Simulation summary

Formula & Space group & System & Functional & Remark & Result & experimental value \\
\hline
Cs$_{2}$BaCd$_{2}$Se$_{4}$ & C2/m & - & PET-OMat-S (machine-learned potential) & without LO-TO splitting & highest Γ-point phonon frequency 185 1/cm & - \\
oxygen & C2/m & under an applied pressure of 3 GPa & r2SCAN+D3(BJ) & - & unit-cell parameter a 7.914 Å; cell length b 5.705 Å; c lattice constant 3.934 Å; calculated density 2.636 g/cc; average nearest-neighbor distance 1.220 Å; shortest O–X distance (X in the first shell) 1.219 Å & O (solid) at ambient pressure: density = 1.568 g/cm³ (0 K) \\